Calculated properties

Calculations on interstitial H in amorphous In-Ga-Zn oxide (In:Ga:Zn = 10:1:1) with HSE06 (remark: a learned potential made the glass; probably too shallow; leaves out levels buried in the valence band) yield a standard deviation over sites of the filled Kohn-Sham level of H (charge -1) of 0.17 eV.